Computed values

We ran rev-vdW-DF2 on solid Sn2(NEt2)2(Me)4Cl2 (4 formula units per primitive cell of the C2/c molecular crystal) and found that its ρ<sub>calc</sub> is 1.790 g/cc and its length of the unique-axis lattice vector is 10.167 Å.
We ran PBEsol on perovskite-type SrTiO<sub>3</sub> in which lanthanum replaces 1 of the strontium atoms and aluminum replaces 1 of the titanium atoms in 4 formula units (most stable configuration found, (111)-oriented film, -2% in-plane biaxial strain, P1 symmetry) (remark: not checked against measurements; for one orientation of the dopants) and found that its calculated band-gap energy is 2.07 eV.
When the gas-phase dissociative electron attachment e⁻ + BMeI → BI + CH3⁻ is calculated with r²SCAN-D4//ωB97X-D3(BJ) (remark: not checked against measurements), the thermochemical threshold E<sub>th</sub>(0 K) is 3.30 eV.
We ran DD-PBE0 on amorphous indium zinc oxide (1:2 In:Zn) with one O replaced by F (O site, originally CN = 4 with r(Zn–O) = 1.96, 2.03 Å and r(In–O) = 2.06, 2.46 Å) (remark: a learned potential made the glass; not checked against measurements; one site in one model) and found that its O-vacancy filling reaction energy vs. ½F<sub>2</sub> (q<sub>empty</sub> = 0, q<sub>filled</sub> = +1, E<sub>F</sub> at CBM, favorable below zero) is -3.62 eV and its O-vacancy filling reaction energy vs. ½F<sub>2</sub> (q<sub>empty</sub> = +2, q<sub>filled</sub> = +1, E<sub>F</sub> at CBM, favorable below zero) is -6.15 eV.